Simulation summary

| formula | symmetry | theory | remark | formation energy [eV/atom] |
|---|---|---|---|---|
| Pd9Al2Sn | #164 | DFT (LDA) | doubtful: it includes the strain energy of another functional's geometry | -0.58 |
| CdZnS2 | #31 | PET-OMat-S (machine-learned potential) | - | -0.72 |
| Mo2CuAl9 | #149 | DFT (PBEsol) | - | -0.17 |
| Zr4Ta4SiGe3 | #38 | DFT (PBEsol) | doubtful: it relaxed to a cell whose proportions differ from the given one's by over 8% | -0.72 |